Computed values

At the HISS level, Al on the N site in aluminum nitride (net spin 2 μB at charge +2 and 3 μB at charge +1) (remark: this method missed its lab check) shows a (2+/+) double donor level above the valence band of 3.19 eV and a (2+/+) double donor level below the conduction band of 3.43 eV.
At the DD-RSH-CAM level, Li on Sb's site in orthorhombic Sb2Se3 [Pnma] (on the 4c site with 6 Se neighbours at a mean 2.95 Å) shows a (0/2−) transition level above the valence band of 0.40 eV and a (0/2−) transition level below the conduction band of 0.97 eV.